We ran r2SCAN+rVV10 on the reaction O-H* + TaF5 → O-TaF4* + HF (first ligand exchange) on (-111) surface of monoclinic HfO2, hydroxylated with 2.3 terminal and 2.3 bridging OH per nm² (simulation cell of area 1.31 nm²) and found that its length of the new Ta-O bond in the product is 1.92 Å.